Calculations on a Ga atom (bonded to 5 O; 3.92 Å from the defect) at an O vacancy (charge +2; the missing O was bonded to 3 Ga; nearest metals Ga at 2.1 Å, Ga at 2.4 Å, Ga at 3.0 Å, Ga at 3.2 Å and Ga at 3.5 Å) in Ga2O3 in the amorphous phase with r2SCAN (remark: not checked against measurements; a learned potential made the glass; the structure isn't a minimum in HSE06; includes a lasting rearrangement of the glass; without the cell's charged background, about 0.2 eV higher per unit of positive charge; with the core hole its sign may differ) yield a Ga 1s XPS binding energy shift (initial-state approximation) referenced to the mean of all Ga sites in the defect-free film of 0.01 eV and a change in the atom's initial-state Ga 1s binding energy on introducing the defect of -0.06 eV.
Calculations on a Ga atom (bonded to 5 O; 3.73 Å from the defect) at an O vacancy holding two H (charge 0; as two H on metals; the missing O was bonded to 2 In and 2 Zn; nearest metals In at 1.9 Å, In at 2.2 Å, Zn at 2.3 Å, Zn at 2.3 Å and Ga at 3.4 Å) in amorphous InGaZnO4 of low density (5.24 g/cm³) with r2SCAN (remark: not checked against measurements; a learned potential made the glass; with the core hole its sign may differ) yield a Ga 1s XPS binding energy shift (initial-state approximation) referenced to the mean of all Ga sites in the defect-free film of -0.03 eV and a change in the atom's initial-state Ga 1s binding energy on introducing the defect of 0.09 eV.
Calculations on a Ga atom (bonded to 4 O; 3.69 Å from the defect) at an O vacancy holding one H (charge +1; as H on metal; the missing O was bonded to 2 Ga and 1 Zn; nearest metals Ga at 1.9 Å, Zn at 1.9 Å, Ga at 2.4 Å, Ga at 3.7 Å and Zn at 3.9 Å) in amorphous mixed oxide of indium, gallium and zinc in the atomic proportions 1:3:2 with r2SCAN (remark: not checked against measurements; a learned potential made the glass; without the cell's charged background, about 0.2 eV higher per unit of positive charge; with the core hole its sign may differ) yield a Ga 1s XPS binding energy shift (initial-state approximation) referenced to the mean of all Ga sites in the defect-free film of 0.14 eV and a change in the atom's initial-state Ga 1s binding energy on introducing the defect of 0.29 eV.
Calculations on a Ga atom (bonded to 4 O; 2.71 Å from the defect) at an O vacancy holding one H (charge -1; as H on metal; the missing O was bonded to 3 In and 1 Ga; nearest metals In at 1.6 Å, In at 1.7 Å, In at 2.5 Å, In at 3.3 Å and In at 3.4 Å) in amorphous mixed oxide of indium, gallium and zinc in the atomic proportions 4:1:1 with r2SCAN (remark: not checked against measurements; a learned potential made the glass; it may ionize in a larger cell; metals trap two of the electrons, and in HSE06 such forms are almost never as stable as charge +1; without the cell's charged background, about 0.2 eV higher per unit of positive charge; with the core hole its sign may differ) yield a Ga 1s XPS binding energy shift (initial-state approximation) referenced to the mean of all Ga sites in the defect-free film of -0.66 eV and a change in the atom's initial-state Ga 1s binding energy on introducing the defect of -0.65 eV.
Calculations on a Ga atom (bonded to 4 O; 3.56 Å from the defect) (the lower in shift of 2 such) at an O vacancy holding one H (charge +1; as H on metal; the missing O was bonded to 1 In and 2 Ga; nearest metals Ga at 2.1 Å, Ga at 2.4 Å, In at 2.7 Å, Zn at 3.2 Å and Zn at 3.2 Å) in amorphous In-Ga-Zn oxide (In:Ga:Zn = 2:1:2) with r2SCAN (remark: not checked against measurements; a learned potential made the glass; without the cell's charged background, about 0.2 eV higher per unit of positive charge; with the core hole its sign may differ) yield a Ga 1s XPS binding energy shift (initial-state approximation) referenced to the mean of all Ga sites in the defect-free film of 0.01 eV and a change in the atom's initial-state Ga 1s binding energy on introducing the defect of -0.07 eV.
Calculations on a Ga atom (bonded to 6 O; 3.81 Å from the defect) at interstitial H (charge -1; as H on metal; nearest metals Ga at 1.7 Å, Zn at 1.8 Å, Zn at 2.7 Å, Ga at 3.0 Å and Ga at 3.1 Å) in amorphous In-Ga-Zn oxide (In:Ga:Zn = 2:2:1) with r2SCAN (remark: not checked against measurements; a learned potential made the glass; usually not the lowest form at this charge; without the cell's charged background, about 0.2 eV higher per unit of positive charge; with the core hole its sign may differ) yield a Ga 1s XPS binding energy shift (initial-state approximation) referenced to the mean of all Ga sites in the defect-free film of -0.64 eV and a change in the atom's initial-state Ga 1s binding energy on introducing the defect of -0.29 eV.
Calculations on a Ga atom (bonded to 5 O; 2.66 Å from the defect) at interstitial H (charge -1; as a hydroxyl; nearest metals Ga at 2.5 Å, In at 2.6 Å, Ga at 2.7 Å, In at 2.7 Å and In at 3.5 Å) in indium gallium oxide (amorphous, 1 In per 2 Ga) with r2SCAN (remark: not checked against measurements; a learned potential made the glass; metals trap two of the electrons, and in HSE06 such forms are almost never as stable as charge +1; includes a lasting rearrangement of the glass; without the cell's charged background, about 0.2 eV higher per unit of positive charge; with the core hole its sign may differ) yield a Ga 1s XPS binding energy shift (initial-state approximation) referenced to the mean of all Ga sites in the defect-free film of -0.39 eV and a change in the atom's initial-state Ga 1s binding energy on introducing the defect of -0.54 eV.
Calculations on a Ga atom (bonded to 4 O; 3.07 Å from the defect) at interstitial H (charge -1; as a hydroxyl; nearest metals Zn at 2.3 Å, In at 2.5 Å, In at 2.8 Å, Zn at 2.8 Å and Ga at 3.1 Å) in amorphous mixed oxide of indium, gallium and zinc in the atomic proportions 1:1:2 with r2SCAN (remark: not checked against measurements; a learned potential made the glass; it may ionize in a larger cell; metals trap two of the electrons, and in HSE06 such forms are almost never as stable as charge +1; includes a lasting rearrangement of the glass; without the cell's charged background, about 0.2 eV higher per unit of positive charge; with the core hole its sign may differ) yield a Ga 1s XPS binding energy shift (initial-state approximation) referenced to the mean of all Ga sites in the defect-free film of -0.19 eV and a change in the atom's initial-state Ga 1s binding energy on introducing the defect of 0.05 eV.